DFT results

Compound, Space group, Case, Method, Remark, Result
Si (silicon), -, "complex of a substitutional gallium impurity and a cobalt interstitial, charge 0, spin 1, about C3v symmetry, nucleus: Si with 3 Si at 2.35 to 2.36 Å, 1 Ga at 2.45 Å and 1 Co at 2.72 Å, 2.72 Å from the atom with the most spin, mean of 3 alike", r2SCAN on HSE06 geometries, -, site spin magnetisation (Voronoi-cell integration) 0.010 electrons
HfZrO4, Pc, "W on Hf's site next to a vacancy of Hf, polar orthorhombic phase, Hf and Zr in alternate (001) planes, charge -3, spin 1/2, about C1 symmetry, nucleus: Zr with 7 O at 1.94 to 2.46 Å, 3.87 Å from the atom with the most spin", HSE06 hybrid DFT, -, site spin magnetisation (Voronoi-cell integration) 0.003 electrons; s-orbital spin population in the atom's PAW sphere 0.001 electrons; integrated d spin density inside the atomic PAW sphere 0.002 electrons
monoclinic hafnium oxide, "P21/c, no. 14", "complex of hafnium-site indium and a hydrogen interstitial, charge -1, spin 1/2, about C1 symmetry, nucleus: Hf with 7 O at 2.04 to 2.26 Å, 5.65 Å from the atom with the most spin", PBEsol on HSE06 geometries, this charge is never the stable one, site spin magnetisation (Voronoi-cell integration) 0.013 electrons
4H-silicon carbide, "P63mc, no. 186", "complex of carbon-site fluorine and silicon-site vanadium, 4H polytype, charge 0, spin 1, on the hexagonal site of Si and the quasi-cubic site of C, about Cs symmetry, nucleus: Si with 4 C at 1.86 to 1.89 Å, 3.05 Å from the atom with the most spin, mean of 2 alike", HSE06 hybrid DFT, -, site spin magnetisation (Voronoi-cell integration) 0.005 electrons; s-orbital spin population in the atom's PAW sphere 0.001 electrons; p-orbital spin population in the atom's PAW sphere 0.002 electrons